With r2SCAN+rVV10, with independent particles, we obtain for Hg4Te3Se (Pmn21) a film extinction coefficient at 248 nm of 1.00 and a film RI at 248 nm of 2.17.